{"compound": "V2MnFe6Al3", "space_group": "Immm", "system": "(010) surface", "method": "DFT (r2SCAN)", "remark": "may be polar", "surface energy [J/m2]": 2.66}
{"compound": "(0001) RuVSi surface", "space_group": "No. 194", "method": "DFT (r2SCAN)", "remark": "perhaps lowered by a distortion", "surface energy [J/m2]": 1.56}
{"compound": "InAl2Sb3", "space_group": "Cc", "system": "(101) surface", "method": "r2SCAN+rVV10", "surface energy [J/m2]": 0.69}
{"compound": "(11-23) Re3C surface", "space_group": "No. 167", "method": "DFT (r2SCAN)", "surface energy [J/m2]": 2.35}